Computed values

formula, space group, system, theory, result
3R-copper indium oxide, -, +0.5% [0001] uniaxial strain, evGW@r2SCAN, theoretical smallest direct gap 2.813 eV
zinc cadmium indium sulfide (Zn₃Cd₂In₂S₈), No. 22, (001) plane strained biaxially by -2.4%, HSE, "theoretical smallest direct gap 2.319 eV; energy relative to the unstrained cell 6.049 meV/atom; mean in-plane stress, positive in tension -1.772 GPa"